Calculated properties

GdScV2O8 in I-4m2 by r²SCAN with spin–orbit coupling -> total spin magnetisation (μ₀M_spin) 0.53 T
cubic PdCo2 in Fd-3m by r²SCAN with spin–orbit coupling -> total spin magnetisation (μ₀M_spin) 1.32 T
MgMnNiRh in F-43m by r²SCAN with spin–orbit coupling -> total spin magnetisation (μ₀M_spin) 0.98 T
Mn3Co in P4/mmm by r²SCAN with spin–orbit coupling -> total spin magnetisation (μ₀M_spin) 1.11 T
cubic IrCrHf2 in Fm-3m by r²SCAN with spin–orbit coupling -> total spin magnetisation (μ₀M_spin) 0.15 T
cubic MnRbCsF6 in F-43m by r²SCAN with spin–orbit coupling -> total spin magnetisation (μ₀M_spin) 0.21 T
MnGa in I41/amd by r²SCAN with spin–orbit coupling -> total spin magnetisation (μ₀M_spin) 1.28 T; vs expt.: MnGa (L1_0, P4/mmm): saturation magnetisation = 0.78 T
tetragonal CoMn2Cr in P4/mmm by r²SCAN with spin–orbit coupling -> total spin magnetisation (μ₀M_spin) 1.16 T